Calculated properties

Crystal & Space group & Method & Magnetization M [Bohr magnetons per atom] \\
\hline
YIn2Te4 & R-3m & rev-vdW-DF2 & 0.00 \\
rhombohedral perovskite CsGeI3 & - & r2SCAN+rVV10 & 0.00 \\
SrCu4Ga2 & I4/mcm & r²SCAN & 0.00 \\
La28Pd11Ge & Cm & r²SCAN & 0.01 \\